First-principles data

Within r²SCAN+rVV10, pseudomorphic ruthenium on palladium (110) (remark: this method missed its lab check on wetting; the program warned about an electronic state; the slab's magnetism may be an artefact) is found to have a wetting energy per atom for monolayer 1 (relative to unstrained bulk metal, negative if wetting is favorable) of 1.07 eV, an energy cost per atom of growing monolayer 2 from strain-free bulk metal of 0.24 eV, an energy cost per atom of growing monolayer 3 from strain-free bulk metal of 0.16 eV, a difference in surface energy between the 1 ML-covered and clean substrate, film atoms referenced to the bulk metal of 1.60 J m⁻² and an E_b per atom at 1 ML vs. free atoms (positive = bound) of 5.60 eV.
Within PBEsol, pseudomorphic Co on Ir(111) (remark: the same calculation in r2SCAN+rVV10 missed its lab check on wetting) is found to have a wetting energy per atom for monolayer 1 (relative to unstrained bulk metal, negative if wetting is favorable) of 0.22 eV, an energy cost per atom of growing monolayer 2 from strain-free bulk metal of 0.06 eV, an energy cost per atom of growing monolayer 3 from strain-free bulk metal of 0.31 eV, a difference in surface energy between the 1 ML-covered and clean substrate, film atoms referenced to the bulk metal of 0.56 J m⁻², an E_b per atom at 1 ML vs. free atoms (positive = bound) of 5.60 eV and an energy per film atom to move the first monolayer from on top of the substrate to just below its top layer of -0.23 eV.
Within PBEsol, pseudomorphic vanadium on gold (100) (remark: the same calculation in r2SCAN+rVV10 missed its lab check on wetting) is found to have a wetting energy per atom for monolayer 1 (relative to unstrained bulk metal, negative if wetting is favorable) of 1.22 eV, a difference in surface energy between the 1 ML-covered and clean substrate, film atoms referenced to the bulk metal of 2.34 J m⁻² and an energy per film atom to move the first monolayer from on top of the substrate to just below its top layer of -1.26 eV.
Within RPBE, pseudomorphic tungsten on aluminum (111) (remark: the same calculation in r2SCAN+rVV10 missed its lab check on wetting) is found to have a wetting energy per atom for monolayer 1 (relative to unstrained bulk metal, negative if wetting is favorable) of 1.13 eV, an energy cost per atom of growing monolayer 2 from strain-free bulk metal of 0.16 eV, an energy cost per atom of growing monolayer 3 from strain-free bulk metal of 0.40 eV, a difference in surface energy between the 1 ML-covered and clean substrate, film atoms referenced to the bulk metal of 2.53 J m⁻², an E_b per atom at 1 ML vs. free atoms (positive = bound) of 6.53 eV and an energy per film atom to move the first monolayer from on top of the substrate to just below its top layer of -0.98 eV.
Within RPBE, pseudomorphic Nb on Mg(0001) (remark: the same calculation in r2SCAN+rVV10 missed its lab check on wetting) is found to have a wetting energy per atom for monolayer 1 (relative to unstrained bulk metal, negative if wetting is favorable) of 1.69 eV, an energy cost per atom of growing monolayer 2 from strain-free bulk metal of -0.32 eV, an energy cost per atom of growing monolayer 3 from strain-free bulk metal of 0.24 eV, a difference in surface energy between the 1 ML-covered and clean substrate, film atoms referenced to the bulk metal of 3.01 J m⁻², an E_b per atom at 1 ML vs. free atoms (positive = bound) of 4.69 eV and an energy per film atom to move the first monolayer from on top of the substrate to just below its top layer of -0.66 eV.
pseudomorphic osmium on iron (100) was studied in rev-vdW-DF2 (remark: the same calculation in r2SCAN+rVV10 missed its lab check on wetting), where its wetting energy per atom for monolayer 1 (relative to unstrained bulk metal, negative if wetting is favorable) equals 0.60 eV, its energy cost per atom of growing monolayer 2 from strain-free bulk metal equals 0.37 eV, its energy cost per atom of growing monolayer 3 from strain-free bulk metal equals 0.18 eV, its difference in surface energy between the 1 ML-covered and clean substrate, film atoms referenced to the bulk metal equals 1.21 J m⁻², its E_b per atom at 1 ML vs. free atoms (positive = bound) equals 8.11 eV and its energy per film atom to move the first monolayer from on top of the substrate to just below its top layer equals -0.19 eV.
Within r²SCAN+rVV10, a pseudomorphic Fe overlayer on clean TiN(100) (remark: this method missed its lab check on wetting) is found to have a wetting energy per atom for monolayer 1 (relative to unstrained bulk metal, negative if wetting is favorable) of 1.26 eV, an energy cost per atom of growing monolayer 2 from strain-free bulk metal of -0.51 eV, an energy cost per atom of growing monolayer 3 from strain-free bulk metal of 0.11 eV, a difference in surface energy between the 1 ML-covered and clean substrate, film atoms referenced to the bulk metal of 2.26 J m⁻² and an E_b per atom at 1 ML vs. free atoms (positive = bound) of 3.63 eV.
pseudomorphic Ta on Rh(111) was studied in PBEsol (remark: the same calculation in r2SCAN+rVV10 missed its lab check on wetting), where its wetting energy per atom for monolayer 1 (relative to unstrained bulk metal, negative if wetting is favorable) equals 0.21 eV, its energy cost per atom of growing monolayer 2 from strain-free bulk metal equals 0.30 eV, its energy cost per atom of growing monolayer 3 from strain-free bulk metal equals 0.52 eV, its difference in surface energy between the 1 ML-covered and clean substrate, film atoms referenced to the bulk metal equals 0.53 J m⁻², its E_b per atom at 1 ML vs. free atoms (positive = bound) equals 8.73 eV and its energy per film atom to move the first monolayer from on top of the substrate to just below its top layer equals -0.94 eV.
Within rev-vdW-DF2, pseudomorphic Re on Al(100) (remark: the same calculation in r2SCAN+rVV10 missed its lab check on wetting) is found to have a wetting energy per atom for monolayer 1 (relative to unstrained bulk metal, negative if wetting is favorable) of 1.66 eV, an energy cost per atom of growing monolayer 2 from strain-free bulk metal of -0.43 eV, an energy cost per atom of growing monolayer 3 from strain-free bulk metal of 0.32 eV, a difference in surface energy between the 1 ML-covered and clean substrate, film atoms referenced to the bulk metal of 3.25 J m⁻², an E_b per atom at 1 ML vs. free atoms (positive = bound) of 6.42 eV and an energy per film atom to move the first monolayer from on top of the substrate to just below its top layer of -1.36 eV.
pseudomorphic Pt on bare TaC(100) was studied in r²SCAN+rVV10 (remark: this method missed its lab check on wetting), where its wetting energy per atom for monolayer 1 (relative to unstrained bulk metal, negative if wetting is favorable) equals 0.58 eV, its energy cost per atom of growing monolayer 2 from strain-free bulk metal equals 0.11 eV, its energy cost per atom of growing monolayer 3 from strain-free bulk metal equals 0.17 eV, its difference in surface energy between the 1 ML-covered and clean substrate, film atoms referenced to the bulk metal equals 0.94 J m⁻² and its E_b per atom at 1 ML vs. free atoms (positive = bound) equals 5.53 eV.
Within r²SCAN+rVV10, pseudomorphic Ti on Zr(0001) (remark: this method missed its lab check on wetting; the slab's magnetism may be an artefact) is found to have a wetting energy per atom for monolayer 1 (relative to unstrained bulk metal, negative if wetting is favorable) of 0.26 eV, an energy cost per atom of growing monolayer 2 from strain-free bulk metal of 0.16 eV, an energy cost per atom of growing monolayer 3 from strain-free bulk metal of 0.18 eV, a difference in surface energy between the 1 ML-covered and clean substrate, film atoms referenced to the bulk metal of 0.46 J m⁻², an E_b per atom at 1 ML vs. free atoms (positive = bound) of 4.62 eV and an energy per film atom to move the first monolayer from on top of the substrate to just below its top layer of -0.07 eV.
Within r²SCAN+rVV10, pseudomorphic rhodium on iridium (110) (remark: this method missed its lab check on wetting) is found to have a wetting energy per atom for monolayer 1 (relative to unstrained bulk metal, negative if wetting is favorable) of -0.38 eV, an energy cost per atom of growing monolayer 2 from strain-free bulk metal of -0.02 eV, an energy cost per atom of growing monolayer 3 from strain-free bulk metal of -0.02 eV, a difference in surface energy between the 1 ML-covered and clean substrate, film atoms referenced to the bulk metal of -0.59 J m⁻², an E_b per atom at 1 ML vs. free atoms (positive = bound) of 6.17 eV and an energy per film atom to move the first monolayer from on top of the substrate to just below its top layer of 0.40 eV.
pseudomorphic Pt on Au(100) was studied in RPBE (remark: the same calculation in r2SCAN+rVV10 missed its lab check on wetting), where its wetting energy per atom for monolayer 1 (relative to unstrained bulk metal, negative if wetting is favorable) equals 0.71 eV, its energy cost per atom of growing monolayer 2 from strain-free bulk metal equals 0.02 eV, its energy cost per atom of growing monolayer 3 from strain-free bulk metal equals -0.01 eV, its difference in surface energy between the 1 ML-covered and clean substrate, film atoms referenced to the bulk metal equals 1.30 J m⁻², its E_b per atom at 1 ML vs. free atoms (positive = bound) equals 4.12 eV and its energy per film atom to move the first monolayer from on top of the substrate to just below its top layer equals -0.52 eV.
Within r²SCAN+rVV10, pseudomorphic magnesium on zirconium (0001) (remark: this method missed its lab check on wetting; the slab's magnetism may be an artefact) is found to have a wetting energy per atom for monolayer 1 (relative to unstrained bulk metal, negative if wetting is favorable) of -0.43 eV, an energy cost per atom of growing monolayer 2 from strain-free bulk metal of -0.09 eV, an energy cost per atom of growing monolayer 3 from strain-free bulk metal of -0.05 eV, a difference in surface energy between the 1 ML-covered and clean substrate, film atoms referenced to the bulk metal of -0.76 J m⁻², an E_b per atom at 1 ML vs. free atoms (positive = bound) of 2.24 eV and an energy per film atom to move the first monolayer from on top of the substrate to just below its top layer of 0.75 eV.
a pseudomorphic Mo overlayer on clean TiC(100) was studied in RPBE (remark: the same calculation in r2SCAN+rVV10 missed its lab check on wetting), where its wetting energy per atom for monolayer 1 (relative to unstrained bulk metal, negative if wetting is favorable) equals 1.17 eV, its energy cost per atom of growing monolayer 2 from strain-free bulk metal equals -0.02 eV, its energy cost per atom of growing monolayer 3 from strain-free bulk metal equals 0.27 eV, its difference in surface energy between the 1 ML-covered and clean substrate, film atoms referenced to the bulk metal equals 2.01 J m⁻² and its E_b per atom at 1 ML vs. free atoms (positive = bound) equals 4.48 eV.
pseudomorphic platinum on magnesium (0001) was studied in RPBE (remark: the same calculation in r2SCAN+rVV10 missed its lab check on wetting), where its wetting energy per atom for monolayer 1 (relative to unstrained bulk metal, negative if wetting is favorable) equals -0.18 eV, its energy cost per atom of growing monolayer 2 from strain-free bulk metal equals 0.89 eV, its energy cost per atom of growing monolayer 3 from strain-free bulk metal equals 0.12 eV, its difference in surface energy between the 1 ML-covered and clean substrate, film atoms referenced to the bulk metal equals -0.32 J m⁻², its E_b per atom at 1 ML vs. free atoms (positive = bound) equals 5.01 eV and its energy per film atom to move the first monolayer from on top of the substrate to just below its top layer equals -0.87 eV.
Within PBEsol, pseudomorphic ruthenium on rhodium (110) (remark: the same calculation in r2SCAN+rVV10 missed its lab check on wetting) is found to have a wetting energy per atom for monolayer 1 (relative to unstrained bulk metal, negative if wetting is favorable) of 0.43 eV, an energy cost per atom of growing monolayer 2 from strain-free bulk metal of 0.03 eV, an energy cost per atom of growing monolayer 3 from strain-free bulk metal of 0.09 eV, a difference in surface energy between the 1 ML-covered and clean substrate, film atoms referenced to the bulk metal of 0.69 J m⁻², an E_b per atom at 1 ML vs. free atoms (positive = bound) of 7.33 eV and an energy per film atom to move the first monolayer from on top of the substrate to just below its top layer of -0.36 eV.
Within r²SCAN+rVV10, pseudomorphic Hf on a MoS2 monolayer (remark: this method missed its lab check on wetting) is found to have a wetting energy per atom for monolayer 1 (relative to unstrained bulk metal, negative if wetting is favorable) of 0.94 eV, an energy cost per atom of growing monolayer 2 from strain-free bulk metal of -0.18 eV, an energy cost per atom of growing monolayer 3 from strain-free bulk metal of 0.07 eV, a difference in surface energy between the 1 ML-covered and clean substrate, film atoms referenced to the bulk metal of 1.73 J m⁻² and an E_b per atom at 1 ML vs. free atoms (positive = bound) of 5.74 eV.
pseudomorphic Nb on a WS2 monolayer was studied in r²SCAN+rVV10 (remark: this method missed its lab check on wetting), where its wetting energy per atom for monolayer 1 (relative to unstrained bulk metal, negative if wetting is favorable) equals 1.91 eV, its energy cost per atom of growing monolayer 2 from strain-free bulk metal equals -0.06 eV, its energy cost per atom of growing monolayer 3 from strain-free bulk metal equals 0.04 eV, its difference in surface energy between the 1 ML-covered and clean substrate, film atoms referenced to the bulk metal equals 3.52 J m⁻² and its E_b per atom at 1 ML vs. free atoms (positive = bound) equals 4.85 eV.
Within r²SCAN+rVV10, pseudomorphic W on bare WC(0001), ending in W (remark: this method missed its lab check on wetting) is found to have a wetting energy per atom for monolayer 1 (relative to unstrained bulk metal, negative if wetting is favorable) of 0.62 eV, an energy cost per atom of growing monolayer 2 from strain-free bulk metal of 0.18 eV, an energy cost per atom of growing monolayer 3 from strain-free bulk metal of 0.36 eV, a difference in surface energy between the 1 ML-covered and clean substrate, film atoms referenced to the bulk metal of 1.35 J m⁻² and an E_b per atom at 1 ML vs. free atoms (positive = bound) of 7.73 eV.
pseudomorphic titanium on hafnium (0001) was studied in r²SCAN+rVV10 (remark: this method missed its lab check on wetting; the slab's magnetism may be an artefact), where its wetting energy per atom for monolayer 1 (relative to unstrained bulk metal, negative if wetting is favorable) equals 0.08 eV, its energy cost per atom of growing monolayer 2 from strain-free bulk metal equals 0.12 eV, its energy cost per atom of growing monolayer 3 from strain-free bulk metal equals 0.16 eV, its difference in surface energy between the 1 ML-covered and clean substrate, film atoms referenced to the bulk metal equals 0.15 J m⁻², its E_b per atom at 1 ML vs. free atoms (positive = bound) equals 4.79 eV and its energy per film atom to move the first monolayer from on top of the substrate to just below its top layer equals 0.05 eV.
pseudomorphic palladium on rhenium (0001) was studied in PBEsol (remark: the same calculation in r2SCAN+rVV10 missed its lab check on wetting), where its wetting energy per atom for monolayer 1 (relative to unstrained bulk metal, negative if wetting is favorable) equals -0.62 eV, its energy cost per atom of growing monolayer 2 from strain-free bulk metal equals -0.13 eV, its energy cost per atom of growing monolayer 3 from strain-free bulk metal equals 0.11 eV, its difference in surface energy between the 1 ML-covered and clean substrate, film atoms referenced to the bulk metal equals -1.52 J m⁻², its E_b per atom at 1 ML vs. free atoms (positive = bound) equals 5.07 eV and its energy per film atom to move the first monolayer from on top of the substrate to just below its top layer equals 1.07 eV.
a pseudomorphic W overlayer on clean TaC(100) was studied in r²SCAN+rVV10 (remark: this method missed its lab check on wetting), where its wetting energy per atom for monolayer 1 (relative to unstrained bulk metal, negative if wetting is favorable) equals 2.02 eV, its energy cost per atom of growing monolayer 2 from strain-free bulk metal equals -0.42 eV, its energy cost per atom of growing monolayer 3 from strain-free bulk metal equals 0.33 eV, its difference in surface energy between the 1 ML-covered and clean substrate, film atoms referenced to the bulk metal equals 3.27 J m⁻² and its E_b per atom at 1 ML vs. free atoms (positive = bound) equals 6.33 eV.
pseudomorphic cobalt on tantalum (110) was studied in PBEsol (remark: the same calculation in r2SCAN+rVV10 missed its lab check on wetting), where its wetting energy per atom for monolayer 1 (relative to unstrained bulk metal, negative if wetting is favorable) equals 0.11 eV, its energy cost per atom of growing monolayer 2 from strain-free bulk metal equals 0.61 eV, its energy cost per atom of growing monolayer 3 from strain-free bulk metal equals 0.48 eV, its difference in surface energy between the 1 ML-covered and clean substrate, film atoms referenced to the bulk metal equals 0.23 J m⁻², its E_b per atom at 1 ML vs. free atoms (positive = bound) equals 5.71 eV and its energy per film atom to move the first monolayer from on top of the substrate to just below its top layer equals 0.11 eV.
Within rev-vdW-DF2, pseudomorphic gold on zirconium (0001) (remark: the same calculation in r2SCAN+rVV10 missed its lab check on wetting) is found to have a wetting energy per atom for monolayer 1 (relative to unstrained bulk metal, negative if wetting is favorable) of -0.92 eV, an energy cost per atom of growing monolayer 2 from strain-free bulk metal of 0.14 eV, an energy cost per atom of growing monolayer 3 from strain-free bulk metal of 0.21 eV, a difference in surface energy between the 1 ML-covered and clean substrate, film atoms referenced to the bulk metal of -1.65 J m⁻², an E_b per atom at 1 ML vs. free atoms (positive = bound) of 4.29 eV and an energy per film atom to move the first monolayer from on top of the substrate to just below its top layer of 0.43 eV.
Within rev-vdW-DF2, pseudomorphic Fe/fcc-Co(110) (remark: the same calculation in r2SCAN+rVV10 missed its lab check on wetting) is found to have a wetting energy per atom for monolayer 1 (relative to unstrained bulk metal, negative if wetting is favorable) of 0.00 eV, an energy cost per atom of growing monolayer 2 from strain-free bulk metal of 0.18 eV, an energy cost per atom of growing monolayer 3 from strain-free bulk metal of 0.11 eV, a difference in surface energy between the 1 ML-covered and clean substrate, film atoms referenced to the bulk metal of 0.00 J m⁻², an E_b per atom at 1 ML vs. free atoms (positive = bound) of 5.03 eV and an energy per film atom to move the first monolayer from on top of the substrate to just below its top layer of 0.08 eV.
pseudomorphic vanadium on palladium (111) was studied in rev-vdW-DF2 (remark: the same calculation in r2SCAN+rVV10 missed its lab check on wetting), where its wetting energy per atom for monolayer 1 (relative to unstrained bulk metal, negative if wetting is favorable) equals 0.33 eV, its energy cost per atom of growing monolayer 2 from strain-free bulk metal equals -0.22 eV, its energy cost per atom of growing monolayer 3 from strain-free bulk metal equals 0.08 eV, its difference in surface energy between the 1 ML-covered and clean substrate, film atoms referenced to the bulk metal equals 0.80 J m⁻² and its energy per film atom to move the first monolayer from on top of the substrate to just below its top layer equals -1.16 eV.
Within r²SCAN+rVV10, a pseudomorphic Mo overlayer on clean MgO(100) (remark: this method missed its lab check on wetting) is found to have a wetting energy per atom for monolayer 1 (relative to unstrained bulk metal, negative if wetting is favorable) of 3.11 eV, an energy cost per atom of growing monolayer 2 from strain-free bulk metal of -0.16 eV, an energy cost per atom of growing monolayer 3 from strain-free bulk metal of 0.43 eV, a difference in surface energy between the 1 ML-covered and clean substrate, film atoms referenced to the bulk metal of 5.67 J m⁻² and an E_b per atom at 1 ML vs. free atoms (positive = bound) of 2.88 eV.
pseudomorphic vanadium on ruthenium (0001) was studied in r²SCAN+rVV10 (remark: this method missed its lab check on wetting), where its wetting energy per atom for monolayer 1 (relative to unstrained bulk metal, negative if wetting is favorable) equals -0.01 eV, its energy cost per atom of growing monolayer 2 from strain-free bulk metal equals -0.10 eV, its energy cost per atom of growing monolayer 3 from strain-free bulk metal equals 0.08 eV, its difference in surface energy between the 1 ML-covered and clean substrate, film atoms referenced to the bulk metal equals -0.02 J m⁻², its E_b per atom at 1 ML vs. free atoms (positive = bound) equals 4.92 eV and its energy per film atom to move the first monolayer from on top of the substrate to just below its top layer equals -0.50 eV.
pseudomorphic rhodium on zinc (0001) was studied in rev-vdW-DF2 (remark: the same calculation in r2SCAN+rVV10 missed its lab check on wetting), where its wetting energy per atom for monolayer 1 (relative to unstrained bulk metal, negative if wetting is favorable) equals 0.49 eV, its energy cost per atom of growing monolayer 2 from strain-free bulk metal equals 0.20 eV, its energy cost per atom of growing monolayer 3 from strain-free bulk metal equals -0.01 eV, its difference in surface energy between the 1 ML-covered and clean substrate, film atoms referenced to the bulk metal equals 1.32 J m⁻², its E_b per atom at 1 ML vs. free atoms (positive = bound) equals 5.62 eV and its energy per film atom to move the first monolayer from on top of the substrate to just below its top layer equals -0.73 eV.
Within RPBE, pseudomorphic tantalum on palladium (100) (remark: the same calculation in r2SCAN+rVV10 missed its lab check on wetting; the program warned about an electronic state; the slab's magnetism may be an artefact) is found to have a wetting energy per atom for monolayer 1 (relative to unstrained bulk metal, negative if wetting is favorable) of 0.36 eV, an energy cost per atom of growing monolayer 2 from strain-free bulk metal of -0.36 eV, an energy cost per atom of growing monolayer 3 from strain-free bulk metal of 0.31 eV, a difference in surface energy between the 1 ML-covered and clean substrate, film atoms referenced to the bulk metal of 0.74 J m⁻², an E_b per atom at 1 ML vs. free atoms (positive = bound) of 7.11 eV and an energy per film atom to move the first monolayer from on top of the substrate to just below its top layer of -1.54 eV.
pseudomorphic Pt on Al(110) was studied in PBEsol (remark: the same calculation in r2SCAN+rVV10 missed its lab check on wetting; the first layer mixes with or tears the substrate; includes a change of the substrate itself), where its wetting energy per atom for monolayer 1 (relative to unstrained bulk metal, negative if wetting is favorable) equals -2.03 eV and its difference in surface energy between the 1 ML-covered and clean substrate, film atoms referenced to the bulk metal equals -2.85 J m⁻².